Simulation summary

DFT (PBEsol) gives Nb2ZrHfO8 (Pm, monoclinic) (in the unit cell of HfZrTi2O8) a mean distance to the nearest neighbour of 2.038 Å and a mean distance from the Nb site to its 5 nearest neighbours of 2.047 Å.

DFT (PBEsol) gives Pt6CoMn (P4/mmm, tetragonal) (shear strain of +2.25% between the [001] and [100] directions) a mean distance to the nearest neighbour of 2.688 Å, a shortest distance from Pt to its first shell of neighbours of 2.680 Å and a longest distance from Pt to its first shell of neighbours of 2.777 Å.

DFT (PBEsol) predicts that ZrMgH6 (R-3m, rhombohedral) (in the unit cell of CdZrH6) has a mean distance to the nearest neighbour of 2.002 Å and a mean distance from the Mg site to its 8 nearest neighbours of 2.094 Å.

PBE+D3(BJ) predicts that PtZrP2Br2 (Pm, monoclinic) (in the unit cell of ZrPtP2Cl2) has a mean distance to the nearest neighbour of 2.480 Å and a mean distance from the Br site to its first shell of neighbours of 2.657 Å.

DFT (PBE) predicts that V2CO (P4/mmm, tetragonal) (in the unit cell of V2CN) has a mean distance to the nearest neighbour of 2.068 Å and a mean distance from the O site to its 6 nearest neighbours of 2.069 Å.

DFT (PBEsol) gives AlInO3 (R3c, rhombohedral) (+2% biaxial strain parallel to (0001), zero out-of-plane strain) a mean distance to the nearest neighbour of 1.962 Å, a shortest distance from In to its first shell of neighbours of 2.134 Å and a longest distance from In to its first shell of neighbours of 2.297 Å.

DFT (PBEsol) predicts that cubic gallium nitride (+2.4% biaxial strain parallel to (001), zero out-of-plane strain) has a mean distance to the nearest neighbour of 1.978 Å, a shortest distance from Ga to its first shell of neighbours of 1.978 Å and a longest distance from Ga to its first shell of neighbours of 1.978 Å.

DFT (PBE) predicts that Sc2SeTe2 (P-6m2) (+2% biaxial strain in the (0001) plane, other dimensions held) has a mean distance to the nearest neighbour of 2.837 Å, a shortest distance from Sc to its first shell of neighbours of 2.569 Å and a longest distance from Sc to its first shell of neighbours of 3.081 Å.